DFT results

Within HSE06 (relaxed in HSE06), self-trapped holes (a peroxide at charge +2) in amorphous InGaZnO4 (cooled at 3 K/ps) (on atoms within a few Å of an O site at the top of the valence band, originally bonded to Ga at 1.80 Å, Zn at 1.91 Å, Zn at 1.98 Å) (remark: a learned potential made the glass; not checked against measurements, and a related check on crystals missed; one site in one model) is found to have an effective correlation energy U of -0.28 eV. Within HISS, interstitial H near the interfaces of SiO<sub>2</sub> on 4H-SiC(0001) and (000-1) (4.7 Å into the 4H-SiC from interface 2, the C face, (000-1), of 4H-SiC against SiO2, bonded to 1 C + 1 Si at charge +1, bonded to 3 Si at charge -1) (remark: one site in one model; the same calculation in HSE06 missed its lab check) is found to have an effective correlation energy U (charge 0) of -1.23 eV. oxygen vacancy near the a-HfO<sub>2</sub>/a-In<sub>3</sub>GaZn<sub>2</sub>O<sub>8</sub> interface (site in the amorphous In<sub>3</sub>GaZn<sub>2</sub>O<sub>8</sub> film, 2.9 Å off interface 1, bonds to 2 gallium and 2 indium) was studied in HSE06 hybrid DFT (remark: one site in one model; includes a wider rearrangement of the stack; not converged with the cell's size; a charge may be bound only by the small cell; a lower structure may be missing; this method missed its lab check), where its effective correlation energy U (charge +1) equals -0.55 eV.